DFT results

crystal, system, functional, remark, result
a-Si3N4 with 4.3 NH2/nm² and 4.3 NH/nm², "reaction [C2H3O2]* + HfCp(NMe2)3 → NMe2* + [C2H3O2]Hf(C5H5)(NMe2)2 (HfCp(NMe2)3 = (cyclopentadienyl)tris(dimethylamido)hafnium) at a full inhibitor layer of acetic acid (bound by AcOH + NH2* → C2H3O2* + NH3; 4.3 per nm²), 1.16 nm² periodic slab model", optB88-vdW//r2SCAN+rVV10, not checked against measurements; a higher saddle may lie on the way; its edge-sharing tetrahedra may be unusually reactive; one patch of a glass that a learned potential made; the slab has a lower form, transition-state energy referenced to the reactants at infinite separation 2.32 eV; activation energy from the adsorbed state 3.46 eV
amorphous SiO2 with 4.1 OH per nm², "reaction [C5H12O2Si]H* + RuO4 → [C5H12O2Si]ORuO2(OH)* at a full inhibitor layer of trimethoxy(propyl)silane (bound by Si(nPr)(OMe)3 + H* → SiC5H13O2* + CH4O; 2.8 per nm²), 1.45 nm² cell", r2SCAN+rVV10, not checked against measurements; an unconfirmed saddle; one patch of a glass that a learned potential made; the slab has a lower form, transition-state energy referenced to the reactants at infinite separation 0.47 eV; activation energy from the adsorbed state 0.85 eV
bare (110) face of tungsten, "reaction MoCl5 → MoCl5* (between the inhibitors) at a full inhibitor layer of C6H6 (bound by C6H6 → C6H5* + ½ H2; 2.7 per nm²), 1.48 nm² periodic slab model", rev-vdW-DF2//r2SCAN+rVV10, "not checked against measurements; the inhibitors move aside, over an unknown barrier; the top may be a constrained point on the way into the layer", transition-state energy referenced to the reactants at infinite separation -0.14 eV
bare Ru(0001), "reaction HfCp(NMe2)3 → Hf(C5H5)(NMe2)2* + NMe2* (HfCp(NMe2)3 = (cyclopentadienyl)tris(dimethylamido)hafnium) at a full inhibitor layer of butanethiol (bound by BuSH → C4H9S* + ½ H2; 5.7 per nm²), 1.57 nm² cell", optB88-vdW//r2SCAN+rVV10, "not checked against measurements; a surface atom is drawn up, over an unknown barrier; from a constrained structure, not a true saddle; the inhibitors move aside, over an unknown barrier", "transition-state energy referenced to the reactants at infinite separation 7.41 eV; activation energy from the adsorbed state 8.31 eV; TS energy on the inhibited surface relative to that on the uninhibited surface, each at its best site 9.12 eV"
amorphous Al2O3 film surface with an areal OH density of 7.2/nm², "reaction [C5HF6O2]* + MoO2Cl2 → Cl* + [C5HF6O2]MoO2Cl at a full inhibitor layer of hexafluoroacetylacetone (enol) (bound by Hhfac + OH* → C5HO2F6* + H2O; 2.7 per nm²), less one molecule per cell,, 1.11 nm² periodic slab model", rev-vdW-DF2//r2SCAN+rVV10, "not checked against measurements; from a constrained structure, not a true saddle; one patch of a glass that a learned potential made; the constraint may raise the top; the products lie above the transition state; the slab has a lower form", transition-state energy referenced to the reactants at infinite separation 0.89 eV
amorphous HfO2 film surface with an areal OH density of 6.7/nm², "reaction SiMe2(nBu)(NMe2) → SiMe2(nBu)* + NMe2* (SiMe2(nBu)(NMe2) = butyl(dimethylamino)dimethylsilane), 1.19 nm² periodic slab model", optB88-vdW//r2SCAN+rVV10, r2SCAN+rVV10 missed its lab check on barriers; a lower path may exist; one patch of a glass that a learned potential made, transition-state energy referenced to the reactants at infinite separation 0.21 eV